DFT-r2SCAN predicts that B3CuMo4 in #140 (spin-restricted) has a shear modulus of 123 GPa and an elastic modulus of 325 GPa.
DFT-r2SCAN gives BaAuBO3 in C2/m a ΔE_f of -2.2 eV atom⁻¹.
DFT-r2SCAN predicts that LaOs2P2 in #139 has a volume per atom of 18 Å^3/atom.
DFT-HSE06 predicts that Cu5Be2I9 in P1 has a calculated minimum direct energy gap of 3.57 eV.
r2SCAN+U gives VO2F (vanadium dioxide fluoride) in #144 a net magnetization of 0.0 μB per atom.
r2SCAN+U predicts that Ba11Co4O20 in #89 has a volume per atom of 18 Å^3/atom.
DFT-HSE06 gives Ag2Cl3Rb in #36 a calculated minimum direct energy gap of 3.43 eV, a mass density of 3.44 g/cc and an E_compound − E_competing phases of 7 meV atom⁻¹.
DFT-r2SCAN predicts that Mn2NZn2 in #123 has a mass density of 6.54 g/cc, a crystal binding energy relative to isolated atoms of 2.97 eV atom⁻¹ and a DOS at E_F of 0.499 per eV per atom.
r2SCAN+rVV10 predicts that α-uranic oxide in #164 has a mass density of 9.37 g/cc, an E_compound − E_competing phases of 39 meV atom⁻¹ and a crystal binding energy relative to isolated atoms of 6.84 eV atom⁻¹. Experiment gives it a density of 8.3 g/cm³ (α, hexagonal).
DFT-r2SCAN predicts that CsGe4MgRb in #216 has a mass density of 3.99 g/cc, an E_compound − E_competing phases of 53 meV atom⁻¹ and a crystal binding energy relative to isolated atoms of 2.87 eV atom⁻¹.
r2SCAN+D4 gives BrIrSe2 in #62 a net magnetization of 0.0 μB per atom.
r2SCAN+U+rVV10 predicts that MnTeO3 (manganese(II) tellurite) in #62 has a ΔE_f of -1.6 eV atom⁻¹.